With DD-RSH-CAM, we obtain for a Nb substitutional on Al in cubic aluminium antimonide a shortest Nb–Sb bond length, q = +1 of 2.71 Å, a niobium displacement from the lattice site in the +1 charge state of 0.14 Å, a shortest Nb–Sb bond length, q = 0 of 2.73 Å, a niobium displacement from the lattice site in the 0 charge state of 0.10 Å, a shortest Nb–Al bond length, q = -1 of 2.85 Å and a niobium displacement from the lattice site in the -1 charge state of 2.49 Å.